O* on clean Cu(100) (coverage of 0.99 nm⁻²) was studied in vdW-DF2 (remark: the same calculation in r2SCAN+rVV10 missed its lab check), where its adsorption energy (negative if bound) equals -4.59 eV and its adsorption energy (against half a free O2 molecule) equals -1.89 eV.
Within DFT-r2SCAN, Si at the coincidence interface of Ru(0001) with Al-terminated α-Al2O3(0001) (substitutional on Ru (1.0 Å from the interface plane, one solute per 0.76 nm²), 3:1 commensurate cells, misorientation 30°, Al₂O₃ strains -1.6% and -1.6%) (remark: not checked against measurements; an idealized interface, with no sites tried inside the Al2O3; the cell's two interfaces act on each other across the thin layer) is found to have a segregation energy from a substitutional site in bulk Ru (negative if bound) of -0.58 eV.
Within r²SCAN+rVV10, ZrCl₄ on an initially clean (10-10) surface of GaN (associative (non-dissociative) adsorption at 1.01 nm⁻²) is found to have a shortest bond from adsorbate Cl to surface Ga of 2.33 Å, a shortest bond from adsorbate Zr to surface N of 2.10 Å and a largest change in Zr-Cl bond length on adsorption of 0.358 Å.
the gas-phase reaction Al(dmap)Cl2 → Al(CH3NCH2CH(CH3)O)Cl2 + CH3 (dmap: 1-dimethylamino-2-propoxide) was studied in a collision-limit estimate on ωB97M(2)//PBE0-D3(BJ) with Lindemann falloff (remark: not checked against measurements), where its log10 of an upper bound on the rate constant in s⁻¹ (300 °C, in 100 Pa of N2) equals -11.3.
An O atom (bonded to 3 Ga; 2.88 Å from the defect) at an O vacancy holding one H (charge +1; as H on metal; the missing O was bonded to 3 Ga; nearest metals Ga at 1.8 Å, Ga at 2.0 Å, Ga at 2.3 Å, Ga at 3.1 Å and Ga at 3.2 Å) in amorphous Ga₂O₃ was studied in LAK on r²SCAN geometries (remark: such values missed their lab check; a learned potential made the glass), where its quadrupole coupling C_Q of ¹⁷O equals 4.69 MHz.
A Si atom (bonded to 1 O at 1.68 Å, 2 Si at 2.36 to 2.44 Å and 1 Ge at 2.37 Å; 0.7 Å into the Si0.25Ge0.75 from the interface) in a stack of SiO₂/relaxed Si₀.₂₅Ge₀.₇₅(001) was studied in PBEsol ΔSCF on HSE06 geometries (remark: atoms' shifts narrowly missed their lab check; one small model of the interface; the alloy is an ordered stand-in; the frozen core made Si's shifts 12% too large in test molecules), where its core-level Si 2p binding-energy shift (relative to the mean line inside the Si0.25Ge0.75) equals 0.60 eV, its initial-state part of the Si 2p shift (relative to the mean line inside the Si0.25Ge0.75) equals 0.32 eV and its final-state (screening) part of the Si 2p shift (relative to the mean line inside the Si0.25Ge0.75) equals 0.28 eV.
Within rev-vdW-DF2, SiCl₃OCH(CH₂N(CH₃)₂)(CH₃) adsorbed at the δ-Ni₂Si(100) facet terminated by nickel atoms (cell edges ordered b < a < c) is found to have a zero-point energy change on adsorption of 0.03 eV, a net Bader charge on the adsorbate of 0.03 e, a work function change on adsorption (one adsorbate per 1.57 nm²) of -0.70 eV and a highest harmonic wavenumber of the adsorbate of 3056 cm-1.
Within CCSD(T)//ωB97X-D3(BJ), the protolytic ligand substitution of NbCl₅(g) with CH₃CH(CH₃)OH(g) that produces Nb(CH₃CH(CH₃)O)Cl₄(g) and releases HCl(g) (remark: the same calculation in ωB97M-V missed its lab check on transition metals' reaction enthalpies) is found to have a reaction enthalpy at 298 K of -49.1 kJ/mol.